According to TASK, monoclinic Ge<sub>3</sub>Mg<sub>6</sub>Si [Cm] has a calculated band gap of 0.00 eV.
At the DD-RSH-CAM level, monoclinic C<sub>4</sub>H<sub>8</sub>Cl<sub>2</sub>N<sub>8</sub>Zn [P2<sub>1</sub>/c] (at 6 gigapascals) shows a calculated band gap of 7.35 eV.
At the HSE06+D3(BJ) level, Hf2ZrSn2Te10 [P-3m1] shows a calculated band gap of 0.00 eV.
According to HSE06 hybrid DFT, cristobalite-type GeO<sub>2</sub> [P4<sub>1</sub>2<sub>1</sub>2] (ε = +2% along [100], all other strain components zero) has a calculated band gap of 5.53 eV. As measured, unstrained GeO2 (rutile, P42/mnm) has a band gap of 4.6 eV.
At the LAK level, V2C [I4/mcm] shows a calculated band gap of 0.00 eV. Experiment gives VC0.5 (alloy, orthorhombic, Pbcn) a band gap of 0 eV (a metal, no gap).
At the HSE06+D3 level, monoclinic C<sub>3</sub>H<sub>9</sub>ClSi [P2<sub>1</sub>/m] (+1.8% [001]/[010] shear strain) shows a calculated band gap of 7.24 eV.
According to optPBE-vdW, monoclinic BiCeO<sub>2</sub>Te [P2<sub>1</sub>/m] has a calculated band gap of 0.00 eV.
At the HSE06 hybrid DFT level, monoclinic MgO<sub>2</sub>Zn [C2/m] shows a calculated band gap of 3.93 eV. Experimentally, Mg0.5Zn0.5O (alloy) has a band gap of 4.5 eV (film, metastable solid solution).
According to r²SCAN+D3(BJ)-ATM, Ti3Ir [Immm] has a calculated band gap of 0.00 eV. When Ti3Ir (A15, Pm-3n) is measured, the band gap is 0 eV (a metal, no gap).
At the HSE06 hybrid DFT level, rhombohedral Hg<sub>3</sub>MgS<sub>4</sub> [R3m] (+2.4% equibiaxial strain in (0001), other strain components zero) shows a calculated band gap of 0.85 eV.
At the DFT-LDA level, orthorhombic ClN<sub>3</sub> [Cmc2<sub>1</sub>] (at 4 gigapascals) shows a calculated band gap of 1.33 eV.
According to HSE06+D3, C10H5F5Fe [P21/m] (at 3 GPa) has a calculated band gap of 4.91 eV.
According to r2SCAN meta-GGA, SnCu3O4 [Fmm2] has a calculated band gap of 0.00 eV.
At the RS-DDH level, monoclinic Bi<sub>4</sub>O<sub>8</sub>PbSr [Cm] (using the BaSrBi<sub>4</sub>O<sub>8</sub> cell parameters) shows a calculated band gap of 3.41 eV.
At the PBEsol+D3(BJ) level, monoclinic C<sub>4</sub>H<sub>6</sub>O<sub>2</sub> [P2<sub>1</sub>/c] shows a calculated band gap of 3.64 eV.
According to SG4, orthorhombic LaSc<sub>2</sub>Si<sub>4</sub> [Immm] ((001)-plane biaxial strain: -0.5%) has a calculated band gap of 0.00 eV.